First-principles data

the gas-phase dissociation GaH(NMe2)⁺ → Ga(NMe2)⁺ + H; ωB97M-V//ωB97X-D3(BJ) (remark: not checked against measurements); dissociation energy (T = 0 K): 2.10 eV
the gas-phase dissociation TaCl5(CO)⁻ → TaCl4(CO) + Cl⁻; ωB97M-V//ωB97X-D3(BJ) (remark: not checked against measurements); dissociation energy (T = 0 K): 2.73 eV
dissociation of SnCl$_3$(OCH$_2$CF$_3$)⁺ into SnCl$_3$⁺ and OCH$_2$CF$_3$ in the gas phase; ωB97M-V//ωB97X-D3(BJ) (remark: not checked against measurements); dissociation energy (T = 0 K): 1.35 eV
gas-phase dissociation Hf(NMe2)3(OH)⁺ → Hf(NMe2)2(OH)⁺ + NMe2; ωB97M-V//ωB97X-D3(BJ) (remark: not checked against measurements); dissociation energy (T = 0 K): 2.58 eV
gas-phase dissociation InH2Me⁻ → InHMe + H⁻; ωB97M-V//ωB97X-D3(BJ) (remark: not checked against measurements); dissociation energy (T = 0 K): 2.67 eV
Br⁻ + TeH dissociation channel of isolated TeHBr⁻; ωB97M-V//ωB97X-D3(BJ) (remark: not checked against measurements); dissociation energy (T = 0 K): 0.55 eV
the gas-phase dissociation GeH3(iBu)⁺ → GeH2(iBu) + H⁺; ωB97M-V//ωB97X-D3(BJ) (remark: not checked against measurements); dissociation energy (T = 0 K): 7.78 eV
gas-phase dissociation BMe2(OCH2CF3)⁺ → BMe2 + OCH2CF3⁺ (rearranged); ωB97M-V//ωB97X-D3(BJ) (remark: not checked against measurements); dissociation energy (T = 0 K): 3.81 eV
gas-phase dissociation SnCl3(OMe)⁺ → SnCl2(OMe)⁺ + Cl; ωB97M-V//ωB97X-D3(BJ) (remark: not checked against measurements); dissociation energy (T = 0 K): 1.99 eV
breakup of the gaseous P(OH)⁺ ion into a singly charged phosphorus cation and neutral OH; ωB97M-V//ωB97X-D3(BJ) (remark: not checked against measurements); dissociation energy (T = 0 K): 5.79 eV
gas-phase dissociation GaMe2(NiPr2)⁻ → GaMe(NiPr2)⁻ + CH3; ωB97M-V//ωB97X-D3(BJ) (remark: not checked against measurements; the ion is at best metastable); dissociation energy (T = 0 K): 1.77 eV
gas-phase dissociation W(NtBu)2⁻ → W(NtBu)⁻ + NtBu; ωB97M-V//ωB97X-D3(BJ) (remark: not checked against measurements); dissociation energy (T = 0 K): 5.94 eV
OsO$_2$⁺ + F dissociation pathway of isolated OsO$_2$F⁺; ωB97M-V//ωB97X-D3(BJ) (remark: not checked against measurements; spin-contaminated); dissociation energy (T = 0 K): 4.70 eV
dissociation of gaseous GaFI⁺ into GaI and F⁺; ωB97M-V//ωB97X-D3(BJ) (remark: not checked against measurements); dissociation energy (T = 0 K): 12.52 eV
the gas-phase dissociation BMeF⁺ → BF⁺ + CH3; ωB97M-V//ωB97X-D3(BJ) (remark: not checked against measurements); dissociation energy (T = 0 K): 6.36 eV
gas-phase dissociation SnH3(NHMe)⁺ → SnH2(NHMe) + H⁺; ωB97M-V//ωB97X-D3(BJ) (remark: not checked against measurements); dissociation energy (T = 0 K): 8.54 eV
CF$_3$⁻ + VCl$_3$ fragmentation channel of gas-phase V(CF$_3$)Cl$_3$⁻; ωB97M-V//ωB97X-D3(BJ) (remark: not checked against measurements); dissociation energy (T = 0 K): 3.97 eV
gas-phase dissociation AlMeF2⁺ → AlF2⁺ + CH3; ωB97M-V//ωB97X-D3(BJ) (remark: not checked against measurements); dissociation energy (T = 0 K): 1.54 eV
Cl⁻ + TiCl$_2$(OH) dissociation channel of isolated TiCl$_3$(OH)⁻; ωB97M-V//ωB97X-D3(BJ) (remark: not checked against measurements; unsure, as CCSD(T) disagrees); dissociation energy (T = 0 K): 2.69 eV
F⁻ + BrF dissociation channel of isolated BrF$_2$⁻; ωB97M-V//ωB97X-D3(BJ) (remark: not checked against measurements); dissociation energy (T = 0 K): 2.44 eV
gas-phase dissociation Mo(EtCp)2H⁻ → Mo(EtCp)2⁻ + H; ωB97M-V//ωB97X-D3(BJ) (remark: not checked against measurements); dissociation energy (T = 0 K): 2.78 eV
gas-phase fragmentation reaction [Se(OH)$_2$]⁺ → [OH]⁺ + Se(OH); ωB97M-V//ωB97X-D3(BJ) (remark: not checked against measurements); dissociation energy (T = 0 K): 7.07 eV
the gas-phase dissociation GaH3(AsH3)⁺ → GaH3 + AsH3⁺; ωB97M-V//ωB97X-D3(BJ) (remark: not checked against measurements); dissociation energy (T = 0 K): 0.83 eV
O⁻ + WO$_2$ dissociation channel of isolated WO$_3$⁻; ωB97M-V//ωB97X-D3(BJ) (remark: not checked against measurements; spin-contaminated); dissociation energy (T = 0 K): 8.14 eV